DFT results

crystal  symmetry  case  method  remark  result
hafnium(IV) silicate  #141  hydrogen–fluorine defect pair (H_i–F_O), charge +1, spin 1/2, about C1 symmetry  PBEsol on HSE06 geometries  this charge is never the stable one  sum of F atomic spin populations 0.06 electrons; sum of H atomic spin populations 0.58 electrons; sum of Hf atomic spin populations 0.02 electrons; sum of O atomic spin populations 0.32 electrons; sum of Si atomic spin populations 0.02 electrons
HfO2  Pca21  F on O's site next to Sc on Hf's site, charge -1, spin 1/2, on the O site with 3 Hf at a mean 2.10 Å, about C1 symmetry  r2SCAN on HSE06 geometries  this charge is never the stable one; the electron may be partly the host's own  sum of F atomic spin populations 0.07 electrons; sum of Hf atomic spin populations 0.61 electrons; sum of O atomic spin populations 0.31 electrons; sum of Sc atomic spin populations 0.01 electrons